Calculated properties

mBEEF run on α′-CoFe (remark: doubtful: it includes the strain energy of another functional's geometry) finished: total-energy difference E − E_C2/m = -447.4 meV per atom
GAM run on TbOF (R-3m) finished: maximum site-projected spin moment = 5.718 μB